Computed values

r2SCAN predicts that an O atom (bonded to 1 In, 1 Ga and 2 Zn; 3.26 Å from the defect) at an O vacancy (charge 0; the missing O was bonded to 2 In, 1 Ga and 1 Zn; nearest metals Zn at 1.5 Å, Ga at 1.6 Å, In at 2.3 Å, In at 2.6 Å and Zn at 3.8 Å) in low-density amorphous InGaZnO₄ (5.53 g/cm³) (remark: such values missed their lab check; a learned potential made the glass; the sign means little, as η is near 1) has a ¹⁷O quadrupolar coupling constant C_Q of -3.79 MHz and an electric-field-gradient (EFG) asymmetry η of 0.90.